We ran r2SCAN+rVV10 on AlZr2SiTe2 (P-4m2) and found that its magnetic moment is 0.00 μB/atom. We ran r2SCAN+rVV10 on monoclinic lithium trifluoroberyllate (LiBeF3) (Cc) and found that its low-frequency dielectric constant is 4.0. When Ag2GeWO6 (R-3) is calculated with r2SCAN, the mass density is 8.64 g/cc, the signed distance to the hull of all other phases (positive above) is 111 meV atom⁻¹ and the atomization energy per atom is 4.88 eV per atom. We ran r2SCAN on hexagonal DyRh3B2 (P6/mmm) and found that its mass density is 10.47 g/cc, its signed distance to the hull of all other phases (positive above) is -3 meV atom⁻¹ and its total DOS at the Fermi energy is 0.35 per eV per atom. We ran r2SCAN+rVV10, from the Fermi surface on NbMo2NiB3 (Cmcm) and found that its ⟨ωp⟩ is 2.30 eV. We ran r2SCAN+rVV10 on Y3ThIrI5 (Cm) and found that its V/N is 34.2 A^3/atom. We ran r2SCAN on cubic BaRhH3 (Pm-3m) and found that its calculated bandgap is 0.00 eV. When trigonal CdSn2Se3 (P-3m1) is calculated with r2SCAN, the magnetic moment is 0.00 μB/atom. When rhombohedral Rb2Ba2PI3 (R-3m) is calculated with r2SCAN+rVV10, the V/N is 43.4 A^3/atom. We ran linear response in PBEsol on La4Th (I4/mmm) and found that its electron-phonon mass enhancement parameter λ is 1.67. We ran r2SCAN+rVV10 on orthorhombic La2AlSi3 (Imm2) and found that its V/N is 22.2 A^3/atom. When cubic Na2AgPb (F-43m) is calculated with anisotropic Eliashberg theory in PBEsol, the superconducting critical temperature Tc (anisotropic Migdal–Eliashberg) is 0.1 K. We ran r2SCAN, from the Fermi surface on trigonal Th4Si3Te2 (P-3m1) and found that its ⟨ωp⟩ is 3.58 eV. When PbSnO3 (R3c) is calculated with PBE, the formation energy from the elements is -1.36 eV per atom. When SrCdSn2O6 (R3) is calculated with r2SCAN, the effective mass of electrons is 0.25 mₑ. When tetragonal AgZn2InSe4 (I-42m) is calculated with DD-RSH-CAM with spin-orbit coupling, the calculated Eg^dir − Eg (DD-RSH-CAM) is 0.00 eV.